DFT results

Q: What does GGA-PBEsol give for TaRuCo2 (space group No. 123)?
A: The a is 3.698 Å, the unit-cell parameter c is 3.663 Å, the crystallographic density D_x is 13.26 g/cm3 and the mean distance to the closest neighbouring atom is 2.603 Å.

Q: What does r²SCAN give for RuH3 (space group No. 167)?
A: The average DOS within approximately ±0.4 eV of the Fermi level is 0.274 states/eV per atom, the electron spin polarization in an energy window around E_F is -63.58 % and the max. atomic spin moment m_s is 0.492 μ_B.

Task: estimate the PBE+D3 result for cubic BaF2.
Answer: low-frequency dielectric constant 8.6
When BaF2 (Fm-3m) is measured, the static permittivity is 7.33 (fluorite).

Task: estimate the GGA-PBE result for tetragonal PbTiO3 (space group P4mm) (-1.2% biaxial strain in the (110) plane).
Answer: hole effective mass (harmonic mean over directions) 0.570 m₀, strain energy 2.273 meV per atom and half-trace of the in-plane stress tensor (compression negative) -2.032 GPa